First-principles data

When BaTlBi [P3m1, #156] is calculated with r²SCAN+rVV10, the magnetic moment per atom is 0.00 μ_B/atom.

When In2NbMoS4 [Pmm2] is calculated with vdW-DF3-opt2, the mean atomic volume is 20.5 Å³ per atom.